DFT results

DFT-PBE gives ordered Ga0.5Al1.5O3 (#148) (+2% axial strain in the [11-20] direction) a mean transverse normal strain of -0.478 %.
MACE-MPA-0 (machine-learned potential) gives ordered AlP0.5As0.5 (#115) (+1% axial strain in the [110] direction) a volume of 22.0 Å3/atom.